{"compound": "clean ruthenium (0001) surface", "system": "tetrakis(dimethylamido)hafnium adsorbed on a full inhibitor layer of C6H6 (bound by C6H6 → C6H6*; 2.5 per nm²), less one molecule per cell,, simulation cell cross-section 1.57 nm²", "method": "r²SCAN+rVV10", "remark": "the inhibitors move aside, over an unknown barrier", "d(Hf_ads–Ru_surf), shortest [Å]": 3.38, "d(N_ads–Ru_surf), shortest [Å]": 2.21, "elevation of the precursor's Hf above the highest non-hydrogen atom of the undisturbed layer [Å]": 1.2, "q_Bader of the adsorbed molecule [e]": 0.00}